pristine p(2×2)-reconstructed Ge(100) with buckled dimers, surface Ge atom (bonded to 3 Ge, and to O of the adsorbate; 0.6 Å below the adsorbate-free surface's top heavy atom) beside intact adsorbed hexafluoroacetylacetone (enol), coverage 0.78 × 10¹⁴ cm⁻²; r²SCAN on r²SCAN+rVV10 geometries; atoms-in-molecules (AIM) charge on Ge in the ground state 0.52 e; final-state Bader charge of Ge, including the core-hole charge 0.30 e
PtAl2 (space group Fm-3m, no. 225), Ge(Pt); r²SCAN; q_Bader(Ge) -2.77 e; local magnetic moment on Ge 0 μ_B; relaxation volume ΔV_rel 2.7 Å3; minimum Ge-Al distance 2.63 Å
HfN (space group Fm-3m, no. 225), additional atom of germanium, on a N site, having kicked out the N atom; r²SCAN; q_Bader(Ge) -1.00 e; local magnetic moment on Ge 0 μ_B; relaxation volume ΔV_rel 24.9 Å3; minimum Ge-N distance 1.84 Å
an extra Ge atom in amorphous Ru46W28N26, relaxed from the largest voids, mean over sites; r²SCAN (remark: a learned potential made the glass); q_Bader(Ge) at the energy minimum 0.13 e; Bader volume of Ge at its equilibrium site 14.7 Å3; magnetic moment of Ge at rest (not at a saddle point) 0 μ_B; minimum interatomic distance to Ge at its resting site 2.35 Å
W2C (space group P-31m), Ge migration by the vacancy mechanism, on W's site, paired with a vacancy of W; r²SCAN; QB(Ge, TS) from Bader charge analysis 0.33 e; local magnetic moment on Ge in the transition state 0 μ_B; defect relaxation volume in the saddle-point configuration -1.9 Å3; closest Ge-C contact in the saddle-point configuration 2.14 Å; closest Ge-W contact in the saddle-point configuration 2.51 Å
TaN (space group P-62m, no. 189), additional atom of germanium, on a N site, having kicked out the N atom; r²SCAN; q_Bader(Ge) -0.74 e; local magnetic moment on Ge 0 μ_B; relaxation volume ΔV_rel 20.3 Å3; minimum Ge-N distance 2.21 Å; minimum Ge-Ta distance 2.32 Å